DFT results

monoclinic ordered SnS1.75Se0.25 (Pm) (uniaxial strain ε = +3% along [100]) was studied in PBE+D3(BJ), where its strain energy Es equals 6.707 meV per atom and its uniaxial stress (tension positive) equals 3.099 GPa.
Within DFT (PBEsol), rhombohedral ordered RuGe0.25Si0.75 (R3) (biaxially strained by +3.6% in the (11-20) plane) (remark: without LO-TO splitting) is found to have a highest phonon wavenumber at q = 0 (without LO–TO splitting) of 432 cm⁻¹.